r²SCAN run on Y₃NiZn₂Al₃ (P6̄2m) finished: lattice constant a = 6.980 Å, lattice constant c = 4.158 Å